PBEsol on r2SCAN geometries run on cubic AuAl2 [No. 225], point defect Mg_Al, rich limits set by the pure elements or spontaneous vacancies, ignoring other compounds (remark: not checked against measurements) finished: solution energy of Mg under Au-rich conditions, relative to bulk Mg = -0.61 eV, solution energy of Mg under Al-rich conditions, relative to bulk Mg = 0.07 eV
PBEsol ΔSCF on r2SCAN+rVV10 geometries run on uncovered (110) face of tantalum, Hf atom (bonded to 4 Cl, and to 2 Ta of the surface) of intact adsorbed HfCl4, coverage 0.81 per nm² (remark: its lab check passed, but had no case like this; partly dissociated, with a bond stretched by over 18%; its calibration, in a metal, may not carry over; less sure for a transition metal in a compound) finished: Hf 4f7/2 binding energy (referenced to the Fermi level, calibrated to one measured line) = 15.02 eV
DFT (r2SCAN) run on Ru [No. 194], ordered Mo-for-Ru substitution (1 per 16 Ru sites), neutral Ru15Mo cell of symmetry P-6m2, in tension along [0001], other stresses relaxed finished: lateral strain in the [2-1-10] direction at 1% elongation = -0.2 %, lateral strain in the [2-1-10] direction at 2.5% elongation = -0.5 %, lateral strain in the [2-1-10] direction at 5% elongation = -1.0 %, lateral strain in the [2-1-10] direction at 7.5% elongation = -1.4 %, lateral strain in the [2-1-10] direction at 8.8% elongation = -1.5 %, lateral strain in the [2-1-10] direction at 10% elongation = -1.7 %
PBEsol on rescaled r2SCAN geometries run on tetragonal Ru2Al3 [No. 139], unsupported Ø 1.09 nm nanowire with [110] axial orientation, made, 30 atoms per repeat, as Al18Ru12 (remark: not checked against measurements) finished: energy ΔE above the bulk crystalline phase (T = 0 K) = 0.814 eV/atom, energy relative to bulk, normalised to the nominal surface area (T = 0 K) = 2.64 J/m^2
DFT (r2SCAN) run on amorphous Ga-Zn-O with Ga:Zn = 5:1, O atom (bonded to 4 Ga; to 3 Ga without the defect; 2.53 Å from the defect) at an O vacancy with one H 2.4 Å away (charge -1; as H on metal; the missing O was bonded to 3 Ga; the metals nearest to the vacant site are Ga at 1.5 Å, Ga at 1.7 Å, Ga at 2.1 Å, Ga at 3.1 Å and Zn at 3.4 Å) (remark: not checked against measurements; a learned potential made the glass; metals trap two of the electrons; without the cell's charged background, about 0.2 eV higher per unit of positive charge; with the core hole its sign may differ) finished: initial-state chemical shift of the O 1s binding energy from its mean in the defect-free film = -0.14 eV, O 1s binding energy shift in the initial-state approximation, relative to the same atom without the defect = -0.07 eV
r2SCAN+rVV10//rev-vdW-DF2 run on reaction Zr(CH3O)(MeCp)* → Zr(MeCp)* + CH3O* on Si-terminated ZrSi2(021) (axes c < a < b) (remark: this method puts whole depositions too far uphill) finished: reaction energy with each species adsorbed separately = -0.36 eV
r2SCAN+rVV10 run on anatase TiO2 with 1 La for Ti and 1 Sb for Ti in 16 formula units, lowest arrangement found, stress-free, space group P1 (remark: not checked against measurements; functionals give different space groups) finished: largest O displacement magnitude u_max from ideal positions = 0.80 Å
HSE06-D3(BJ)//r2SCAN+rVV10 run on otherwise H-covered Ge(001)-2×1, reaction SnH3* + H* → SnH2* + H2(g) (elimination from an adsorbed fragment; the group's H leaves with the other site's H) at neighbouring atoms of two dimers in one row (Ge-SnH3 and Ge-H), 2.56 nm² cell (remark: not checked against measurements) finished: ΔE‡ = 1.78 eV, E_a,rev (from adsorbed products) = 1.33 eV
HSE06 on r2SCAN geometries run on amorphous In-Ga oxide (In:Ga = 1:1), O atom (bonded to 3 In and 1 Ga; 2.69 Å from the defect) at an O vacancy holding two H (charge +2; as one H on metal and a hydroxyl; the missing O was bonded to 2 In and 1 Ga; nearest metals Ga at 1.8 Å, In at 2.3 Å, In at 2.9 Å, In at 3.7 Å and Ga at 3.7 Å) (remark: such values missed their lab check; a learned potential made the glass) finished: ¹⁷O quadrupolar coupling constant C_Q = 2.79 MHz
r2SCAN-D4//ωB97X-D3(BJ) run on PtClF5···SiH2ClF product complex formed by gas-phase ligand exchange between PtF6 and SiH2Cl2, triplet (remark: not checked against measurements; strong spin-orbit coupling is left out) finished: 298 K enthalpy referenced to the isolated reactants = -131.5 kJ/mol
rev-vdW-DF2 run on CH2(ads) on (Al,Rh)-terminated RhAl(110) with Al(CH3)(ads) already present at 5.9 nm⁻², 1.01 nm² cell finished: Bader charge on the adsorbate (net) = -0.69 e, change in surface work function after adsorption = -0.10 eV, highest harmonic vibrational frequency of the adsorbate = 3031 cm-1
r2SCAN+rVV10 run on amorphous SiO2 surface model (OH coverage = 4.1 nm⁻²), band of the C-C stretch of CH2 bonded to C and Si (mixed with the C-C stretch of CH3 bonded to C; one mode per cell) at the reacting site after the step O-H* + Si(nPr)Cl3 → O-Si(nPr)Cl2* + HCl, 1.5 nm² cell (remark: not checked against measurements; one small patch, and a learned potential made the glass; the product may have lower forms) finished: infrared band strength per cell for out-of-plane polarisation = 16 km/mol
RPBE run on Cu diffusion in fcc Rh (bulk) (remark: the same calculation in r2SCAN missed its lab check) finished: E(substitutional Cu) − E(most stable Cu state there) = 0.00 eV, relative stability of the Cu_Rh–V_Rh pair (energy above the most stable Cu state there) = 1.67 eV
transition-state theory on rev-vdW-DF2//r2SCAN+rVV10 run on NH2/NH-terminated β-Si3N4(0001) (6.0 and 6.0 nm⁻², respectively), reaction N-H* + SiH3Cl → N-SiH3* + HCl (first ligand exchange), 1.50 nm² cell (remark: r2SCAN+rVV10 missed its lab check on barriers; the products lie above the transition state) finished: common logarithm of the reaction rate in s⁻¹ per open site under 1 Torr of reactant gas at 100 °C = 0.7, common logarithm of the reaction rate in s⁻¹ per open site under 1 Torr of reactant gas at 200 °C = 0.8, common logarithm of the reaction rate in s⁻¹ per open site under 1 Torr of reactant gas at 300 °C = 0.8, common logarithm of the reaction rate in s⁻¹ per open site under 1 Torr of reactant gas at 400 °C = 0.9, log10 of the rate constant of crossing the barrier from an intermediate in s⁻¹, 100 °C = 7.1, log10 of the rate constant of crossing the barrier from an intermediate in s⁻¹, 200 °C = 8.2
LAK on r2SCAN geometries run on amorphous In-Ga-O with In:Ga = 1:5, Ga atom (bonded to 4 O; 3.56 Å from the defect) at an O vacancy with one H 3.0 Å away (charge -1; as H on metal; the missing O was bonded to 3 Ga; the metals nearest to the vacant site are Ga at 1.4 Å, Ga at 1.7 Å, Ga at 2.2 Å, Ga at 3.5 Å and Ga at 3.5 Å) (remark: such values missed their lab check; a learned potential made the glass; metals trap two of the electrons, and in HSE06 such forms are almost never as stable as charge +1; includes a lasting rearrangement of the glass; the sign means little, as η is near 1) finished: nuclear quadrupole coupling constant C_Q of ⁷¹Ga = 13.3 MHz
DFT (r2SCAN) run on MoP [P-6m2], dissolved Cd, rich limits set by the pure elements or spontaneous vacancies, ignoring other compounds (remark: this method missed its lab check; this route is in doubt) finished: activation energy for Mo-vacancy-mediated diffusion at equilibrium under Mo-rich conditions, referenced to the most stable site = 6.95 eV, equilibrium activation energy for diffusion by the Mo vacancy mechanism, relative to its most stable site (P-rich limit) = 4.46 eV
optB88-vdW//rev-vdW-DF2 run on the reaction CH3F* → CH3* + F* on Hf/N-terminated HfN(100) (remark: not checked against measurements) finished: reaction energy with each species adsorbed separately = -3.26 eV
optB86b-vdW on r2SCAN geometries run on hexagonal WC [No. 187], point defect Ca_W, rich limits set by the pure elements or spontaneous vacancies, ignoring other compounds (remark: not checked against measurements; may not be converged with the cell's size) finished: solution energy of Ca under W-rich conditions, relative to bulk Ca = 5.48 eV, solution energy of Ca under C-rich conditions, relative to bulk Ca = 4.99 eV
DFT (r2SCAN) run on amorphous In-Ga-Zn-O (In:Ga:Zn = 1:3:2), Ga atom (bonded to 4 O; 3.76 Å from the defect) at interstitial H (charge -1; as H on metal; nearest metals Ga at 1.8 Å, In at 1.9 Å, Ga at 3.1 Å, Ga at 3.3 Å and Ga at 3.3 Å) (remark: not checked against measurements; a learned potential made the glass; usually not the lowest form at this charge; includes a lasting rearrangement of the glass; without the cell's charged background, about 0.2 eV higher per unit of positive charge; with the core hole its sign may differ) finished: initial-state chemical shift of the Ga 1s binding energy from its mean in the defect-free film = -0.03 eV, Ga 1s binding energy shift in the initial-state approximation, relative to the same atom without the defect = -0.01 eV
LAK on r2SCAN geometries run on 3C-SiC (F-43m) with Ti on 1.56% of the Si sites (7.6×10²⁰ cm⁻³), periodic array of neutral dopants, at the undoped r2SCAN lattice, no spin-orbit coupling (remark: not checked against measurements) finished: calculated undoped host band gap = 2.134 eV, calculated E_g between filled and empty bands (doped supercell, sampled k-points) = 2.169 eV
r2SCAN-D4/SMD//B3LYP-D4 run on Ti–O bond cleavage in Ti(OH)F2-OTi(OH)3 (a cluster model of TiO2) by H3PO4 in aqueous solution, 3 further explicit waters, etchant at 1 mol/L, an alternative to the lowest path found, a path on which the metal first binds the new group (remark: this method missed its lab check; the metal has fewer neighbors than in many solids, so may react far more easily than its film; the metal may hold too few waters; ωB97M-V's barriers on metals are below measured ones; forms with a further bridge, which can be much lower, were left out) finished: Gibbs free energy barrier at 25 °C (largest rise from the reactants or any preceding minimum) = 54.5 kJ/mol
PBE0-D3(BJ)/SMD//B3LYP-D4 run on aqueous scission of the aluminum–nitrogen bond in AlF2(H2O)-NHAl(OH)2(H2O) (a molecular model for AlN) by HF in the presence of H3O⁺, 3 further explicit waters, etchant at 1 mol/L, its parts already together, a path on which the metal first binds the new group (remark: this method missed its lab check; the metal has fewer neighbors than in many solids, so may react far more easily than its film; the metal may hold too few waters; ωB97M-V's barriers on metals are below measured ones; forms with a further bridge, which can be much lower, were left out) finished: Gibbs free energy barrier at 25 °C (largest rise from the reactants or any preceding minimum) = 50.8 kJ/mol, base-10 logarithm of the per-bond Eyring rate in s⁻¹ at 25 °C and a pre-associated etchant concentration of 1 mol L⁻¹ = 3.9
RPBE run on cubic Ni [No. 225], vacancy-trapped bromine, ferromagnetic (remark: not checked against measurements; the small cell strains the interstitial, raising its energy) finished: log10 of the vacancy-to-host-atom ratio at which half of the bromine is trapped at 100 °C = -65.9, log10 of the vacancy-to-host-atom ratio at which half of the bromine is trapped at 400 °C = -36.7, log10 of the vacancy-to-host-atom ratio at which half of the bromine is trapped at 800 °C = -23.2
LAK on r2SCAN geometries run on amorphous Ga-Zn-O with Ga:Zn = 1:1, Ga atom (bonded to 4 O; 3.58 Å from the defect) at an O vacancy (charge 0; the missing O was bonded to 2 Ga and 1 Zn; nearest metals Ga at 1.5 Å, Ga at 1.6 Å, Zn at 2.3 Å, Zn at 3.3 Å and Ga at 3.6 Å) (remark: such values missed their lab check; a learned potential made the glass) finished: nuclear quadrupole coupling constant C_Q of ⁷¹Ga = 10.9 MHz
ωB97M-V/SMD//B3LYP-D4 run on Al–N bond cleavage in Al(OH)2(H2O)-NH2 (a cluster model of AlN) by HF in aqueous solution, 3 further explicit waters, etchant at 1 mol/L, a path on which the metal first binds the new group (remark: this method missed its lab check; includes the metal's uptake of water; the metal may hold too few waters) finished: ΔE_elec of the reactant complex vs. separated reactants = -65.8 kJ/mol, relative electronic energy of TS1 (Al–F formation and H transfer, separated reactants set to zero) = -32.5 kJ/mol, electronic energy ΔE of the intact-bond intermediate with a new non-aqua ligand on the metal, measured from the isolated reactants = -106.5 kJ/mol, TS2 electronic energy (Al-N bond breaks, vs. free reactants) = -57.3 kJ/mol, electronic energy of the post-reactive complex measured from the reactants at infinite separation = -112.1 kJ/mol
HSE06 on r2SCAN geometries run on hexagonal GaN [No. 186], copper interstitial at an a-type edge dislocation threading along [0001], Burgers vector 1/3⟨11-20⟩, line along [0001], glide plane (1-100), core structure: 8 ring, one defect per 10.4 Å of line (remark: the same calculation in r2SCAN missed its lab check in Si; the clean core has a lower form, which was corrected for; the core shifts or is rebuilt, so it depends on the defects' spacing) finished: segregation energy to the dislocation with E_F at VBM + 0.65 eV, sign chosen so that positive means attraction = 4.28 eV, segregation energy to the dislocation with E_F at VBM + 2.84 eV, sign chosen so that positive means attraction = 5.80 eV
HSE06+D3(BJ) run on O vacancy near the a-Al2O3/monolayer-WSe2 interface, 4.1 Å into the amorphous Al2O3 from interface 1, at a site bonded to 4 Al (remark: one site in one model; a metastable level; this method missed its lab check) finished: Fermi level at the +1/0 charge-state crossover, relative to the monolayer WSe2 VBM = 1.65 eV, E_C − ε(+1/0) for monolayer WSe2 = 0.10 eV, defect level (+1/0) above E_V of a-Al2O3 = 3.99 eV, trap level (+1/0) below E_C of a-Al2O3 = 1.45 eV
HSE06 ΔSCF on r2SCAN+rVV10 geometries run on AlN(0001) with 75% F coverage relative to the top-layer Al sites, surface F atom (bonded to Al, and to Al of the adsorbate; 0.1 Å below the adsorbate-free surface's top heavy atom) beside intact adsorbed AlMe3, coverage 1.00 per nm² (remark: its lab check passed, but had no case like this; the slab has an unscreened polarization field; the slab's own field lowers the top's lines by roughly 0.55 eV against the substrate's; a bond of the surface opens) finished: binding energy E_b of the fluorine 1s level with respect to the vacuum level of the surface without adsorbates (calibrated to one measured line) = 693.26 eV
DFT (r2SCAN) run on cubic Y2O3 [Ia-3], Ni on Y's site, on the Y site with 6 O neighbours at a mean 2.28 Å, net spin 1 μB at charge -2 and 0 μB at charge -3, in a metastable form at charge -2 (remark: it has rearranged away from the named sites) finished: ΔQ (-2/-3) = 3.65 amu^½ Å, maximum ionic displacement between the -2 and -3 charge states = 0.42 Å
rev-vdW-DF2 run on the reaction Co(iPr-amd)2(g) + 9/5 SiH(CH3)3(g) → Co(s) + 9/5 Si(CH3)3(N(C(CH3)(NCH(CH3)2))(CH(CH3)2))(g) + 2/5 HCN(g) + 6/5 CH4(g), iPr-amd: N,N'-diisopropylacetamidinate (remark: this method missed its lab check, putting depositions too far uphill) finished: E_elec(products) − E_elec(reactants) = -2.14 eV, ΔG_rxn (200 °C, each gas at 1 bar) = -2.40 eV, ΔG_rxn (300 °C, each gas at 1 bar) = -2.47 eV, ΔG_rxn (400 °C, each gas at 1 bar) = -2.54 eV
r2SCAN+rVV10 run on isolated slab with 6 metal-atom layers built from bulk P21/c Hf0.5Zr0.5O2 in the (-111) orientation, Hf and Zr in alternate planes, with 2 H2O taken up on each face per 44 Å² cell (remark: not checked against measurements; sensitive to the arrangement of H) finished: (d_1,2 − d_bulk)/d_bulk for cation planes numbered from the face with higher E_vac = 0.2 %, (d_2,3 − d_bulk)/d_bulk for cation planes numbered from the face with higher E_vac = 0.3 %, (d_3,4 − d_bulk)/d_bulk for cation planes numbered from the face with higher E_vac = 0.3 %, (d_4,5 − d_bulk)/d_bulk for cation planes numbered from the face with higher E_vac = 0.3 %, (d_5,6 − d_bulk)/d_bulk for cation planes numbered from the face with higher E_vac = 0.1 %
hybrid DFT (HSE06) run on La-doped ferroelectric orthorhombic HfO2 (Pca2_1, 12.5% of cation sites) with charge-compensating vacancies on 3.12% of the O sites and the dopants successively filling adjacent cation planes perpendicular to the a axis, stress-free, Hf28La4O62 cell (remark: not checked against measurements) finished: calculated band gap (counting any defect levels) = 5.4 eV